YAuSn (P63mc), on the lattice of YAuGe / PBEsol (remark: doubtful) / room-temperature resistivity 40.2 μΩ-cm